DFT results

According to r²SCAN + transition-state theory, an O vacancy holding two H in amorphous In-Ga-Zn oxide (In:Ga:Zn = 4:2:3) (site average) (remark: a learned potential made the glass; not checked against measurements; in r2SCAN it would probably ionise first at some sites; leaves out hops that are too fast for the theory, which lowers the mean) has a log10 rate constant (s⁻¹) at 400 °C for M–H → M′–H transfer over the lowest barrier, q = 0 of 8.3.
According to HSE06 + transition-state theory with r²SCAN prefactors, an O vacancy in amorphous In-Ga-Zn oxide (In:Ga:Zn = 1:4:1) (mean over sites) (remark: a learned potential made the glass; not checked against measurements) has a common logarithm of the vacancy jump frequency in s⁻¹ over the lowest barrier, charge state +2, at 100 °C of 4.0, a common logarithm of the vacancy jump frequency in s⁻¹ over the lowest barrier, charge state +2, at 250 °C of 6.7 and a common logarithm of the vacancy jump frequency in s⁻¹ over the lowest barrier, charge state +2, at 400 °C of 8.1.
At the HSE06 (relaxed in HSE06) + transition-state theory with r²SCAN prefactors level, O at an interstitial site in amorphous In-Ga-Zn oxide (In:Ga:Zn = 1:1:2 at. ratio) (site average) (remark: a learned potential made the glass; not checked against measurements; it may sooner change its charge at some sites; a lower hop is often missed) shows a log10 Γ for the lowest-barrier hop of the extra oxide ion, Γ in s⁻¹, q = -2, 100 °C of 1.2, a log10 Γ for the lowest-barrier hop of the extra oxide ion, Γ in s⁻¹, q = -2, 250 °C of 4.7 and a log10 Γ for the lowest-barrier hop of the extra oxide ion, Γ in s⁻¹, q = -2, 400 °C of 6.6.
According to HSE06 (relaxed in HSE06) + transition-state theory with r²SCAN prefactors, V_O in a-In-Sc-O (In:Sc = 5:1) (site average) (remark: a learned potential made the glass; not checked against measurements) has a common logarithm of the vacancy jump frequency in s⁻¹ over the lowest barrier, charge state +2, at 100 °C of 4.7, a common logarithm of the vacancy jump frequency in s⁻¹ over the lowest barrier, charge state +2, at 250 °C of 7.1 and a common logarithm of the vacancy jump frequency in s⁻¹ over the lowest barrier, charge state +2, at 400 °C of 8.4.